DFT results

hexagonal BaPtGe (P-6m2), on the lattice of BaPtSb; TPSS; DOS near E_F (about ±0.2 eV): 0.920 states/eV per atom